Calculated properties

- BaAgScTe<sub>2</sub>Se (Cmcm), Ag<sub>i</sub> diffusion, ion charge: 1, path: the easiest that leads in all three directions: r²SCAN+rVV10 on a learned potential's paths migration barrier in all three directions 0.98 eV
- Li<sub>4</sub>Ta<sub>3</sub>NbO<sub>12</sub> (R3), Li<sub>i</sub> diffusion, ion charge: 1, path: the easiest that leads in all three directions: r²SCAN on a learned potential's paths migration barrier in all three directions 0.81 eV
- BaNb7O9 (P4/mmm), O migration by the vacancy mechanism, path: the easiest that leads in all three directions: r²SCAN on a learned potential's paths migration barrier in all three directions 4.07 eV
- Cu2CdSiTeSe3 (Cm), Cu migration by the vacancy mechanism, charge: 1, path: the easiest that leads in all three directions: r²SCAN on a learned potential's paths migration barrier in all three directions 0.88 eV
- Na14Mn2O9 (P-3), Na migration by the vacancy mechanism, charge: 1, path: the easiest that leads in all three directions: r²SCAN+U on a learned potential's paths migration barrier in all three directions 0.72 eV
- TiS (P-6m2), migration of the sulfur vacancy, path: the easiest that leads in all three directions: r²SCAN on a learned potential's paths migration barrier in all three directions 3.92 eV
- Y<sub>5</sub>Al<sub>3</sub>C<sub>4</sub> (P4/mbm), Al<sub>i</sub> diffusion, path: the easiest that leads in all three directions: r²SCAN on a learned potential's paths migration barrier in all three directions 1.77 eV
- La<sub>10</sub>Si<sub>8</sub>O<sub>3</sub> (P6/mmm), migration of the oxygen vacancy, path: the easiest that leads in all three directions: r²SCAN on a learned potential's paths migration barrier in all three directions 2.61 eV
- CuAu-ordered CuAlSe2 (P-4m2), Cu migration by the vacancy mechanism, charge: 1, path: the easiest that leads in all three directions: r²SCAN+rVV10 on a learned potential's paths migration barrier in all three directions 0.79 eV
- tetragonal WSi2 (I4/mmm), Si migration by the interstitial mechanism, path: the easiest that leads in all three directions: r²SCAN on a learned potential's paths migration barrier in all three directions 2.15 eV
- Cs2UO4 (I4/mmm), Cs migration by the interstitial mechanism, charge: 1, path: the easiest that leads in all three directions: r²SCAN on a learned potential's paths migration barrier in all three directions 2.67 eV
- chalcopyrite GaAlAs<sub>2</sub>, Al<sub>i</sub> diffusion, ion charge: 3, path: the easiest that leads in all three directions: r²SCAN on a learned potential's paths migration barrier in all three directions 1.04 eV